rhombohedral Ti2Zr2CN3 (R-3m) by PBEsol → cell volume per atom 10.7 Å^3/atom
rhombohedral HfAl2SrO6 (R32) by PBE → formation enthalpy -3.00 eV atom⁻¹
monoclinic Ta2ScYO8 (P2), +1.6% biaxial strain in the (001) plane, other dimensions held by PBE (remark: doubtful) → harmonic mean of the directional hole effective masses 2.443 m_e
cubic Os2In2O7 (Fd-3m), on the lattice of Bi2Os2O7 by HSE06 → net spin moment 0.36 μ_B/atom